ZrTaSiGe [Pmm2, #25], +1% biaxial strain in the (010) plane, other dimensions held / PBEsol / mean distance to the nearest neighbour: 2.665 Å / shortest distance from Zr to its first shell of neighbours: 2.723 Å / longest distance from Zr to its first shell of neighbours: 3.208 Å